Calculated properties

Within the study of adsorption in HSE06 (starting from r²SCAN+rVV10's structures), the (110) surface plane of tetragonal AgUF$_{6}$ in P4$_{2}$/mcm, No. 132 is found to have an adsorption energy E$_{ads}$ of CO calculated with the HSE06 hybrid functional of -0.42 eV.

Within r²SCAN+D4, YInSe3 in R3m is found to have a volume per atom of 28.9 Å³ per atom.